Simulation summary

Hg2CdO2(SeO4) in P-1 was studied in r²SCAN+rVV10, where its shear modulus of elasticity equals 17 GPa and its modulus of elasticity equals 47 GPa. Within r²SCAN+U, SrZnCo(PO4)2 in P-1, No. 2 is found to have a shear modulus of elasticity of 43 GPa and a modulus of elasticity of 111 GPa.